[scalar-relativistic ωB97M-V] isolated neutral O–Hf atom pair, lowest state found, impact parameter b = 0, vs. Ecm (remark: not checked against measurements; lacks spin-orbit coupling, which matters here): r_min at 1 eV = 1.303 angstrom, r_min at 3 eV = 1.273 angstrom, r_min at 10 eV = 1.194 angstrom, r_min at 30 eV = 1.059 angstrom, r_min at 100 eV = 0.861 angstrom
[scalar-relativistic Hartree-Fock] isolated neutral Ne–Ga atom pair, lowest state found, impact parameter b = 0, vs. Ecm (remark: not checked against measurements): r_min at 1000 eV = 0.4241 angstrom, r_min at 3000 eV = 0.2782 angstrom
[scalar-relativistic ωB97M-V] isolated neutral Ge–Ta atom pair, lowest state found, impact parameter b = 0, vs. Ecm (remark: not checked against measurements; lacks spin-orbit coupling, which matters here): r_min at 1 eV = 1.869 angstrom, r_min at 3 eV = 1.786 angstrom, r_min at 10 eV = 1.617 angstrom, r_min at 30 eV = 1.394 angstrom, r_min at 100 eV = 1.124 angstrom
[scalar-relativistic MP2] isolated neutral Pd–La atom pair, lowest state found, impact parameter b = 0, vs. Ecm (remark: not checked against measurements): r_min at 1 eV = 1.800 angstrom, r_min at 3 eV = 1.742 angstrom, r_min at 10 eV = 1.617 angstrom, r_min at 30 eV = 1.437 angstrom, r_min at 100 eV = 1.197 angstrom, r_min at 300 eV = 0.973 angstrom
[scalar-relativistic PBE0] isolated neutral Na–Zr atom pair, lowest state found, impact parameter b = 0, vs. Ecm (remark: not checked against measurements): r_min at 1000 eV = 0.4836 angstrom, r_min at 3000 eV = 0.3155 angstrom
[scalar-relativistic CCSD(T)] isolated neutral Na–Kr atom pair, lowest state found, impact parameter b = 0, vs. Ecm (remark: not checked against measurements): r_min at 1000 eV = 0.4672 angstrom, r_min at 3000 eV = 0.3059 angstrom
[scalar-relativistic PBE0] an isolated pair of neutral Ba and Os atoms, lowest electronic state found, head-on collision, by centre-of-mass energy (remark: not checked against measurements): r_min at 300 eV = 1.017 angstrom, r_min at 1000 eV = 0.766 angstrom, r_min at 3000 eV = 0.565 angstrom
[scalar-relativistic ωB97M-V] isolated neutral Ar–Mo atom pair, lowest state found, impact parameter b = 0, vs. Ecm (remark: not checked against measurements): r_min at 1 eV = 2.352 angstrom, r_min at 3 eV = 1.989 angstrom, r_min at 10 eV = 1.652 angstrom, r_min at 30 eV = 1.362 angstrom, r_min at 100 eV = 1.053 angstrom, r_min at 300 eV = 0.807 angstrom
[scalar-relativistic PBE0] isolated neutral Si–Tc atom pair, lowest state found, impact parameter b = 0, vs. Ecm (remark: not checked against measurements): r_min at 1 eV = 1.656 angstrom, r_min at 3 eV = 1.592 angstrom, r_min at 10 eV = 1.452 angstrom, r_min at 30 eV = 1.252 angstrom, r_min at 100 eV = 1.000 angstrom, r_min at 300 eV = 0.761 angstrom
[scalar-relativistic PBE0] an isolated pair of neutral S and Mo atoms, lowest electronic state found, head-on collision, by centre-of-mass energy (remark: not checked against measurements): r_min at 1000 eV = 0.538 angstrom, r_min at 3000 eV = 0.3667 angstrom
[scalar-relativistic LDA] isolated neutral Ge–Pb atom pair, lowest state found, impact parameter b = 0, vs. Ecm (remark: not checked against measurements; lacks spin-orbit coupling, which matters here): r_min at 1 eV = 1.876 angstrom, r_min at 3 eV = 1.790 angstrom, r_min at 10 eV = 1.625 angstrom, r_min at 30 eV = 1.416 angstrom, r_min at 100 eV = 1.160 angstrom
[scalar-relativistic MP2] isolated neutral Ge–Y atom pair, lowest state found, impact parameter b = 0, vs. Ecm (remark: not checked against measurements): r_min at 1 eV = 1.950 angstrom, r_min at 3 eV = 1.838 angstrom, r_min at 30 eV = 1.384 angstrom, r_min at 100 eV = 1.096 angstrom, r_min at 300 eV = 0.840 angstrom, r_min at 1000 eV = 0.614 angstrom
[scalar-relativistic LDA] an isolated pair of neutral Ni and I atoms, lowest electronic state found, head-on collision, by centre-of-mass energy (remark: not checked against measurements): r_min at 1000 eV = 0.628 angstrom, r_min at 3000 eV = 0.4523 angstrom
[scalar-relativistic r²SCAN] isolated neutral Rb–La atom pair, lowest state found, impact parameter b = 0, vs. Ecm (remark: not checked against measurements; r2SCAN's free La atom has a configuration that isn't the lowest in CCSD(T)): r_min at 1 eV = 2.556 angstrom, r_min at 3 eV = 2.290 angstrom, r_min at 10 eV = 1.951 angstrom, r_min at 30 eV = 1.617 angstrom, r_min at 100 eV = 1.267 angstrom
[scalar-relativistic LDA] isolated neutral Ag–W atom pair, lowest state found, impact parameter b = 0, vs. Ecm (remark: not checked against measurements): r_min at 300 eV = 0.959 angstrom, r_min at 1000 eV = 0.728 angstrom, r_min at 3000 eV = 0.536 angstrom
[scalar-relativistic ωB97M-V] isolated neutral Cr–Ru atom pair, lowest state found, impact parameter b = 0, vs. Ecm (remark: not checked against measurements): r_min at 1000 eV = 0.595 angstrom, r_min at 3000 eV = 0.413 angstrom